diamond cubic Si, substitutional tin impurity next to a substitutional gold impurity, charge +1, spin 1, about C3v symmetry, nucleus: Si with 4 Si at 2.35 to 2.36 Å, 7.72 Å from the atom with the most spin, mean of 6 alike by r2SCAN on HSE06 geometries (remark: the ground state is unsure; the isotropic part lacks core polarization) → isotropic ²⁹Si hyperfine coupling a -3.54 MHz, axial ²⁹Si hyperfine coupling b (A∥ = a + 2b) -1.07 MHz
4H-SiC, silicon-site vanadium next to carbon-site sulfur, 4H polytype, charge +2, spin 1/2, on the quasi-cubic site of C and the quasi-cubic site of Si, about Cs symmetry, nucleus: Si with 4 C at 1.86 to 1.90 Å, 3.23 Å from the atom with the most spin, mean of 2 alike by r2SCAN on HSE06 geometries (remark: the isotropic part lacks core polarization) → isotropic ²⁹Si hyperfine coupling a -7.65 MHz, axial ²⁹Si hyperfine coupling b (A∥ = a + 2b) -0.78 MHz